First-principles data

tetragonal HfGeVO6 [P42nm] by r2SCAN+U -> effective mass of holes in the a–b plane 11 m₀, hole effective mass along c 4.3 m₀
orthorhombic Pb3O(BO3)F [Pbcm] by r2SCAN+rVV10 -> hole effective mass along a 0.80 m₀, hole effective mass along b 2.5 m₀, hole effective mass along c 4.1 m₀